Simulation summary

Compound	Space group	System	Theory	Remark	Work function [eV]
MgRhCoSi	F-43m	(110) surface, 6.2 Å film	PBEsol	-	4.28
Pd3ZnIn2(101) slab	P4/mmm, No. 123	9.0 Å film	HSE06	-	4.17
Ti5WZn2(100) slab	I4/mmm, No. 139	11.3 Å film	BLYP	-	3.30
Ta4MoCr(110) slab	P4/mmm, No. 123	11.2 Å film	HSE06	-	4.78
PtTe(101) slab	P42/mmc, No. 131	3.4 Å film	r2SCAN+SOC	-	5.66
Nb4C2SiGe	P-6m2	(11-20) surface, 8.0 Å film	r2SCAN	-	3.97
VWPd4	P4/mmm	(110) surface, 7.7 Å film	PBEsol	-	4.74
Y4CoAg(001) slab	C2/c, No. 15	11.6 Å film	r2SCAN	-	2.89
WRh3(111) slab	Pm-3m, No. 221	11.0 Å film	r2SCAN+SOC	-	5.20
NbRh2Al	-	(110) film, about 8 Å thick, with Ga for the outermost Al	HISS	-	4.52
Zr2ZnSi	Amm2	(010) surface, 5.7 Å film	LDA	-	4.08
Ta3Al2(100) slab	P4/mbm, No. 127	10.4 Å film	r2SCAN+SOC	-	4.31
Ba3Sr2Pt(100) slab	Immm, No. 71	8.8 Å film	v2-sregTM	-	2.52
Ti3Al7	C2/m	(110) surface, 15.0 Å film	PBEsol	-	4.05
HfMoGe(001) slab	Pnma, No. 62	4.1 Å film	HSE06	-	4.48
Ba2IrO3(001) slab	Immm, No. 71	13.3 Å film	r2SCAN	-	1.50
In2GaAs2Sb(10-10) slab	P-3m1, No. 164	13.6 Å film	PBEsol	-	4.52
CaMg2Zn9(100) slab	C2/m, No. 12	12.7 Å film	r2SCAN	-	4.30
Ir4Co	-	film, in (0001) orientation,, about 11 Å thick ({111} on the underlying cubic axes)	LDA+SOC	-	5.81
Ta3WMo2(110) slab	P4/mmm, No. 123	9.0 Å film	PBEsol	-	4.72
Y4AuCu2Zn(10-10) slab	R-3m, No. 166	4.3 Å film	HSE06	-	3.06
BaGdO2(11-20) slab	R-3m, No. 166	3.5 Å film	r2SCAN	-	2.81
YMn2GeSi(100) slab	I4mm, No. 107	5.8 Å film	PBEsol	-	4.16
Zr2Ni2GeSb(110) slab	I-42d, No. 122	6.3 Å film	r2SCAN+rVV10	-	4.20
Ti4FeNi	P4/mmm	(101) surface, 11.3 Å film	HSE06	-	3.30
PtPdSi4(11-20) slab	R-3m, No. 166	8.2 Å film	LDA	-	4.78
YAl	Cmcm	(001) surface, 11.0 Å film	rev-vdW-DF2	-	3.71
ZrSeHI	R3m, No. 160	2D sheet, 3 layers	rev-vdW-DF2	doubtful	2.96
Pd4As(001) slab	P-421c, No. 114	8.5 Å film	r2SCAN+SOC	-	4.64
Ir3Pt(110) slab	P4/mmm, No. 123	9.6 Å film	r2SCAN+SOC	-	5.60
Ba3Ag2Sn2	-	film, in (001) orientation,, about 8 Å thick (on the ordered crystal's own axes), with In for the outermost Sn	rev-vdW-DF2	-	2.78
Ti4TaRu5(101) slab	P4/mmm, No. 123	12.0 Å film	PBEsol	-	3.83